Calculated properties

EuCdP2O7 (P-1, #2) by r2SCAN -> V_zz(Eu) -9.30 ×10²¹ V/m², EFG asymmetry (Eu) 0.80, abs(C_Q) for Eu 203 MHz, maximum europium nuclear quadrupole resonance (NQR) frequency 55.5 MHz, V_zz(Cd) 5.60 ×10²¹ V/m², EFG asymmetry (Cd) 0.67